Calculated properties

* KOs(PO₄)₂ in #12: hybrid DFT (HSE06) largest local moment 1.37 μ_B, magnetization 0.00 T, E(lowest non-FM order) − E(FM) -43 meV per magnetic atom
* Ce₂Mg₃Al₇C₈ in #156: DFT (r2SCAN) density ρ 4.18 g/cm³, decomposition energy (negative if stable) 55 meV atom⁻¹, E_coh per atom 5.17 eV/atom, density of states at the Fermi level 0.21 per eV per atom
* stannite-type Cu₂ZnSiTe₄: DFT (r2SCAN) density ρ 5.71 g/cm³, decomposition energy (negative if stable) 9 meV atom⁻¹, E_coh per atom 3.11 eV/atom [measured: density 5.77 g/cm³ (stannite, 300 K, X-ray)]
* Na₆TiI₈ in #225: DFT (r2SCAN) volume 35.1 A^3/atom